Simulation summary

Within TASK on r2SCAN+rVV10 geometries, a Pca2_1 Hf0.5Zr0.5O2(001) ferroelectric capacitor with Si-terminated CoSi2(001) electrodes under short-circuit boundary conditions (8 cation planes thick, ordered alloy, fluorite-type CoSi2 strained to fit the film, abrupt single-domain model, polarization counted from cubic fluorite, with 1/2 F added for each outermost cation at its top interface, polarized toward the top interface) (remark: not checked against measurements; the electrode is strained by up to 5.1%) is found to have a shift of the top interface's electron barrier from the stoichiometric interface's of 0.00 eV.

Within LDA on r2SCAN+rVV10 geometries, a w-AlN(0001) capacitor (Pt(111) electrodes, shorted, V = 0) (8 cation planes thick, fcc Pt strained to fit the film, abrupt single-domain model, with 1/3 N removed for each outermost cation at its top interface, polarized away from the top interface) (remark: not checked against measurements; an electrode reconstructed; an electrode reconstructed in the reference capacitor) is found to have a shift of the top interface's electron barrier from the stoichiometric interface's of -0.56 eV.